Computed values

NiF3, (11-20) film, about 10 Å thick, with Br for the outermost F
functional: GGA-PBEsol
magnetic moment per atom: 0.4 μ_B/atom

Mg2CdZnTe4 (#121)
functional: PBEsol+D3(BJ)
calculated max. energy gap near E_F: 1.565 eV
calculated energy gap between occupied and unoccupied states: 1.565 eV

ScHfIr2 (P4/mmm), (110) surface, 4.4 Å film
functional: r2SCAN+SOC
remark: doubtful: it includes the strain energy of another functional's geometry
specific surface energy: 1.9 J/m²

NiSn3(0001) (#176), thickness t = 5.9 Å
functional: HSE06
calculated bandgap energy: 0.0 eV

LaNiRuGe2 (#22)
functional: r2SCAN+rVV10
calculated bandgap energy: 0.0 eV

PdIn2 (#140), neutral palladium vacancy (VPd), 24 atoms per supercell
functional: r²SCAN
average outward displacement of the defect's nearest neighbors: -0.043 angstrom
maximum atomic displacement in the host lattice: 0.055 angstrom

AgCu3Al2(11-20) (#156), thickness t = 6.9 Å
functional: HSE06
remark: doubtful
DOS within ~0.2 eV of E_F: 0.279 states/eV per atom

ZrGe3O8 (#3)
functional: rigid-ion Morse (force field)
volume: 10 Å^3/atom

TiCoCuAl (#216)
functional: LDA
DOS within ~0.4 eV of E_F: 0.767 states/eV per atom

Rh2In3(0001) (#164), thickness t = 10.9 Å
functional: HSE06
remark: doubtful
E_vac − E_F: 4.3 eV

La2PdGe2 (#12), neutral palladium-on-lanthanum antisite (PdLa) (8-fold site), 30-atom cell, chemical potentials of the pure elements
functional: GGA-PBEsol
energy of formation: 1.7 eV

HfIrAl2 (Cmcm), Ru substituting for Ir, 1 in 8
functional: HSE06
substitutional energy: 1.2 eV

Na5InS4(100) (#11), thickness t = 13.4 Å
functional: HSE06
calculated E_g (direct): 2.859 eV

Ba5Ga2Sb (#69), neutral gallium vacancy (VGa) (site 2 of 2), 32-atom cell, chemical potentials of the pure elements
functional: r²SCAN
energy of formation: 1.4 eV

LaYAuZn (P4mm)
functional: GGA-PBEsol
DOS within ~0.2 eV of E_F: 0.868 states/eV per atom
mean Fermi velocity ⟨v_F⟩: 3.079 10⁵ m/s
Voigt–Reuss–Hill shear modulus: 28.57 GPa
Hill Young's modulus E_H: 75.51 GPa
c11: 98.34 GPa
c12: 59.51 GPa

BaMg2PtAu (#107)
functional: LDA
DOS within ~0.4 eV of E_F: 0.404 states/eV per atom

Rb3VCO8 (Cm)
functional: DD-RSH-CAM
calculated max. energy gap near E_F: 7.350 eV
calculated energy gap between occupied and unoccupied states: 7.350 eV

YSi3 (#139)
functional: optB86b-vdW
DOS within ~0.4 eV of E_F: 0.366 states/eV per atom

Ba2ZnGa4Ge3 (#115), neutral gallium vacancy (VGa) (site 2 of 3), 30-atom cell, chemical potentials of the pure elements
functional: HSE06
remark: doubtful: it includes the strain energy of another functional's geometry
energy of formation: 0.2 eV

Mg2CdZnO4 (P3m1)
functional: r²SCAN
calculated E_g (direct): 1.251 eV

NiIn5 (I4/mcm)
functional: LDA
DOS within ~0.4 eV of E_F: 0.359 states/eV per atom

WAlO4(110) (#12), thickness t = 4.8 Å
functional: r2SCAN+rVV10
ionization energy: 5.2 eV

CoPt2Ni2(11-20) (#160), thickness t = 6.6 Å
functional: r²SCAN
DOS within ~0.2 eV of E_F: 0.718 states/eV per atom
degree of spin polarisation around E_F: -53.97 %
highest spin magnetic moment among all atomic sites: 2.202 μB

ramsdellite-type titania, nickel incorporated on the titanium sublattice (NiTi), substituted fraction x = 1/8
functional: DD-RSH-CAM
calculated max. energy gap near E_F: 3.725 eV
calculated energy gap between occupied and unoccupied states: 3.725 eV
experimental value: undoped TiO2 (phase not stated): band gap = 3.1 eV (298 K)

RuBiAs(001) (#14), thickness t = 9.0 Å
functional: r²SCAN
DOS within ~0.2 eV of E_F: 0.633 states/eV per atom

Zr2SSe3 (#31), 2D form, 1 ML
functional: HSE06+D3
EA: 5.0 eV

In3P2As (Pmn21), (100) surface, 8.4 Å film
functional: HSE06
calculated E_g (direct): 1.790 eV

MgYPt4Al2, (11-20) film, about 9 Å thick (on the ordered crystal's own axes), with Li for the outermost Mg
functional: r²SCAN
calculated bandgap energy: 0.0 eV

Be2Ge2PAs3 (#5)
functional: LDA
remark: doubtful: it includes the strain energy of another functional's geometry
E_form: -0.2 eV/atom

CaAg11Zn (P-1)
functional: r²SCAN
lattice parameter along the a axis: 5.409 angstrom
lattice constant b: 7.102 angstrom
c lattice constant: 7.239 angstrom

SnSi4C2Ge3 (#8), neutral carbon self-interstitial (C_i), 30 atoms per supercell
functional: optPBE-vdW
DOS within ~0.4 eV of E_F: 0.148 states/eV per atom

Hf3TaN4 (Pmm2), neutral Ta vacancy, 32-atom cell
functional: GGA-PBEsol
DOS within ~0.4 eV of E_F: 0.275 states/eV per atom